Computed values

H-terminated Ge(100)-(2×1) (one H per dimer atom), surface Ge atom (bonded to 3 O of the adsorbate; 2.4 Å above the adsorbate-free surface's top heavy atom) beside reacted RuO4 (split into GeHO3Ru (with GeH from the slab, on Ge) and O (on Ge)), coverage 0.78 per nm² by HSE06 ΔSCF on r2SCAN+rVV10 geometries (remark: its lab check passed, but had no case like this; a 3p hole stands in for the 3d one; other products may be lower) → Ge 3d5/2 core ionization energy (relative to the vacuum level of the surface with no adsorbate, calibrated using one experimental peak) 34.66 eV, Ge 3d5/2 BE shift from the substrate signal 0.95 eV